| Formula | System | Theory | Remark | Result |
|---|---|---|---|---|
| hydroxylated bixbyite In₂O₃(111) (3.4 bridging OH nm⁻²) | reaction O-H* + SnCl4 → O-SnCl3* + HCl (first ligand exchange), in-plane supercell area 1.78 nm² | r2SCAN+rVV10 | - | length of the new Sn-O bond in the product 2.05 Å |
| Sn_i in amorphous HfO₂ | q = +4, EF = Eg/2 above the VBM, average of the lowest-energy sites of all cells | r2SCAN | not checked against measurements; a learned potential made the glass | solution energy (against bulk Sn) 2.04 eV; solution energy (against a free Sn atom) -1.08 eV |